DFT results

formula	system	method	remark	quadrupole coupling C_Q of ⁶⁷Zn [MHz]
amorphous InGaZnO4 of low density (4.75 g/cm³)	Zn atom (bonded to 4 O at 1.93 to 2.08 Å), defect-free, quenched sample 1	LAK on r2SCAN geometries	such values missed their lab check; a learned potential made the glass	23.1